Simulation summary

1. Sc6GaTe2 (scandium gallium telluride) in P-62m, no. 189: SCAN (remark: doubtful: it includes the strain energy of another functional's geometry) ΔHf -0.80 eV atom⁻¹
2. Ti3F6Br5Cl in C2, no. 5: PW91 (remark: doubtful: it includes the strain energy of another functional's geometry) ΔHf -2.35 eV atom⁻¹
3. TiMoC2 in R-3m: SevenNet-0 (machine-learned potential) ΔHf -0.55 eV atom⁻¹
4. TiMo3C2N2 in P3m1, no. 156: DFT-LDA (remark: doubtful: it includes the strain energy of another functional's geometry) ΔHf -0.66 eV atom⁻¹
5. Mo3WO12 (molybdenum tungsten oxide) in Im-3m, no. 229: DFT (r2SCAN) ΔHf -2.03 eV atom⁻¹
6. ScGaO3 (scandium gallium oxide) in P63/mmc, no. 194: MACE-MPA-0 (machine-learned potential) ΔHf -2.84 eV atom⁻¹
7. In3Ga2AlAsN5 in P3m1, no. 156: DFT-LDA (remark: doubtful: it includes the strain energy of another functional's geometry) ΔHf -0.37 eV atom⁻¹
8. SiGeCO6 in P2: MACE-MPA-0+D3(BJ) (machine-learned potential) ΔHf -1.84 eV atom⁻¹
9. Hg4SeTe3 in Cm, no. 8: SCAN (remark: doubtful: it includes the strain energy of another functional's geometry) ΔHf -0.15 eV atom⁻¹
10. NaBaInGa2P4 in P-42m, no. 111: PET-MAD-S 1.6 (machine-learned potential) ΔHf -0.28 eV atom⁻¹
11. AlTaO4 (aluminum tantalum oxide) in I41md, no. 109: DFT (PBE) ΔHf -2.87 eV atom⁻¹
12. Mg8SnSi2Ge in I4/mmm: optB88-vdW ΔHf -0.23 eV atom⁻¹
13. BaSrZnTeO6 in F-43m, no. 216: MACE-MPA-0 (machine-learned potential) ΔHf -2.13 eV atom⁻¹
14. NaLi7F8 (sodium lithium fluoride) in Fm-3m, no. 225: SevenNet-0+D3(BJ) (machine-learned potential) ΔHf -2.95 eV atom⁻¹
15. MoRuGe2 in P21: DFT (PBE) (remark: doubtful: it includes the strain energy of another functional's geometry) ΔHf -0.10 eV atom⁻¹
16. Ag2Cd in P63/mmc: PET-OMat-S (machine-learned potential) ΔHf 0.04 eV atom⁻¹
17. SnBiSbSe4 in R3m, no. 160: rev-vdW-DF2 ΔHf -0.37 eV atom⁻¹
18. tetragonal TlSe in I4/mcm, no. 140: rev-vdW-DF2 ΔHf -0.27 eV atom⁻¹; vs experiment: formation enthalpy -14.65 kcal/mol, or -0.3176 eV/atom (298 K)
19. GaAlNP in Pmc21: DFT (PBEsol) ΔHf -0.60 eV atom⁻¹
20. Ga3AsP2 in Cc, no. 9: PBEsol+D3 ΔHf -0.38 eV atom⁻¹
21. BiSeBr in Pnma, no. 62: PET-OMAD-S (machine-learned potential) ΔHf -0.61 eV atom⁻¹
22. MgBi2O6 (magnesium bismuth oxide) in Pmn21, no. 31: MACE-MPA-0 (machine-learned potential) ΔHf -1.31 eV atom⁻¹
23. SnSiC2 in R3m, no. 160: DFT (PBE) ΔHf 0.40 eV atom⁻¹
24. intermetallic AgCuAu2Sn2 in Immm, no. 71: PET-MAD-S 1.6 (machine-learned potential) ΔHf -0.02 eV atom⁻¹
25. Ta3NbO10 (tantalum niobium oxide) in Pm, no. 6: r2SCAN+D3(BJ) (remark: doubtful: it includes the strain energy of another functional's geometry) ΔHf -3.02 eV atom⁻¹
26. Al2AsSb in R3m, no. 160: DFT-LDA ΔHf -0.28 eV atom⁻¹
27. Fe2CoNi in Pmmm: DFT-LDA (remark: doubtful: it includes the strain energy of another functional's geometry) ΔHf 0.07 eV atom⁻¹
28. intermetallic Ag3PtAu2 in C2, no. 5: DFT (PBEsol) ΔHf -0.03 eV atom⁻¹
29. Pb3ZrTi2O9 in Pm: DFT (PBEsol) ΔHf -2.44 eV atom⁻¹
30. intermetallic Sr2Pd2In in C2/c, no. 15: DFT (PBEsol) ΔHf -0.64 eV atom⁻¹
31. Ga3Al2Sb5 in Imm2: DFT (r2SCAN) (remark: doubtful: it includes the strain energy of another functional's geometry) ΔHf -0.23 eV atom⁻¹
32. InGaSSe in P63mc, no. 186: r2SCAN+D3(BJ) (remark: doubtful: it includes the strain energy of another functional's geometry) ΔHf -0.67 eV atom⁻¹